First-principles data

With optB88-vdW//rev-vdW-DF2, we obtain for Rh(CH3C(O)CHC(CH2)O)(C2H4)2 adsorbed on Rh(111) precovered with 23.5 B per nm² (periodic surface cell of 1.57 square nanometres) (remark: the same calculation in rev-vdW-DF2 missed its lab check on clean surfaces; the surface itself rearranges; the layer rearranges into a lower form than its reference; the search may have missed a lower arrangement of the layer) a ΔEf [Rh(s), CH4(g), H2O(g), H2(g) reference] of 6.34 eV.
Calculations on the aqueous oxidation of the Si-H bond of SiH-H on an edge of a ten-atom cage cut from silicon and capped with H, as on a (100) face (a cluster model of silicon) by HO2⁻ (explicit solvation by 3 extra waters, 1 molar etchant, oxidation in more than one elementary step) with PBE0-D3(BJ)/SMD//B3LYP-D4 (remark: this method missed its lab check; the change with temperature is unreliable) yield a log10 of the reaction rate per bond in 1/s from the Eyring equation at 80 °C with 1 M etchant of 2.2.
Calculations on the aqueous conversion of [Ni(HO2)(H2O)5]⁺ (octahedral, triplet, ligand bound by 1 O, protonated at O) to [Ni(HO2)(H2O)4]⁺ (square pyramidal, triplet, ligand bound by 1 O, protonated at O) (balanced by liquid water; ligand, in any protonation state: peroxide) with r²SCAN-D4/SMD//B3LYP-D4 with no outer waters (remark: not checked against measurements) yield a ΔG° at 25 °C of 20.4 kJ/mol.
With r2SCAN, we obtain for BAs [F-43m] (in tension along [100], other stresses relaxed) a frequency of the softest non-translational phonon mode in a small supercell under 27.5% tensile strain (negative values denote imaginary modes) of 3.37 THz.
With ωB97M-V/SMD//B3LYP-D4, we obtain for the CH3C(O)OOH + Ge(OH)3(GeH3) reaction yielding CH3COOH + Ge(OH)3(OGeH3) in water (1 mol dm⁻³ in pure water, undissociated forms, no explicit solvent) (remark: checked against only a few measurements) a Gibbs free energy of reaction at 25 °C of -367.4 kJ/mol and an electronic energy of reaction of -373.1 kJ/mol.
Calculations on the bond scission of adsorbed Al(CH3)3I that gives Al(CH3)2I* and CH3* on the Al-terminated (110) surface of Al3Ta with rev-vdW-DF2 (remark: this method puts whole depositions too far uphill) yield a reaction energy for separately adsorbed reactants and products of -0.59 eV.
With PBEsol ΔSCF on r²SCAN+rVV10 geometries, we obtain for a C atom (in C9H15Pt; bonded to 2 H and C, and to Ir of the surface) of the adsorbed product of the step Pt(MeCp)Me3 → C9H15Pt* + H* (Pt(MeCp)Me3 dissociates at a C-H bond of the ring's methyl) on adsorbate-free Ir(111) (adsorbate coverage of 0.98 per nm²) (remark: not checked against measurements; the product may have lower forms) a core-level C 1s binding-energy shift (relative to C bonded to 3 H and C in gaseous Pt(MeCp)Me3, after adding the adsorbate-free surface's work function) of -1.29 eV.
With r²SCAN with HSE06 band edges, we obtain for phosphorus incorporated on the nitrogen sublattice in ScAl7N8 [Cm, No. 8] (ordered alloy, 2a site coordinated by 4 Al at an average distance of 1.94 Å, under the growth conditions most favorable for this defect, Δμ_P = -2.08 eV and Δμ_N = -3.05 eV relative to the elemental phases) (remark: not converged with the cell's size; the host itself is unstable; the chemical potentials are unsure; not checked against measurements) an E_form at the VBM (q = -1) of 7.75 eV.